{"formula": "dissociation of adsorbed AlCl2 into adsorbed AlCl and Cl on Ru(0001)", "xc": "r²SCAN+rVV10//rev-vdW-DF2", "remark": "the same calculation in rev-vdW-DF2 missed its lab check", "activation energy from the adsorbed reactant [eV]": 0.04}
{"formula": "gaseous V(iBu)4", "xc": "PBE0-D3(BJ)", "minimum V-C distance from the central atom to a ligand [Å]": 2.011, "longest V–C coordination distance at the V center [Å]": 2.023, "IAO partial charge of the central V atom [e]": 1.28, "q(V) of the central atom from Bader analysis [e]": 1.70}